Calculated properties

crystal  symmetry  functional  remark  ⟨d⟩ from the In site to its 4 NNs [angstrom]
GaIn4As5  Cm  r²SCAN  -  2.638
GaIn2BN4  Pm  GGA-PBE  -  2.124
PbIn2O4  Cc  GGA-PBE  -  2.082
AgInSSe  Cc  GGA-PBEsol  -  2.544
In4As3Sb  Cm  r²SCAN  -  2.696
ScIn3N4  Cm  r²SCAN  -  2.167
InGa2BN4  Pm  GGA-PBE  -  2.154
GaIn3N4  Pm  GGA-PBEsol  -  2.149
In4PAs3  Cm  GGA-PBE  -  2.655
In2AsPO8  C2  GGA-PBE  -  2.139
InGaAl4N6  Cm  GGA-PBEsol  -  2.103
In5BP6  Cm  GGA-PBEsol  -  2.542
In3Al2BN6  Cm  GGA-PBEsol  -  2.105
In3PAsSb  Cm  GGA-PBEsol  -  2.671
InBiO2  P4mm  PBE+D3(BJ)  doubtful  2.304
In6As5Sb  Cm  GGA-PBEsol  -  2.670